PBEsol run on NiAu2 (110) surface in I4/mmm, 8.0 Å thick film finished: surface energy = 1.57 J/m²
MACE-MPA-0 (machine-learned potential) run on UCoP2 in P4/nmm, (100) surface, 5.5 Å film finished: surface energy = 1.53 J/m²
PBEsol run on VWAl (11-20) surface in P3m1, 10.8 Å thick film finished: surface energy = 2.69 J/m²
PBEsol run on trigonal dilithium hexafluorozirconate (11-20) surface, 5.0 Å thick film finished: surface energy = 0.42 J/m²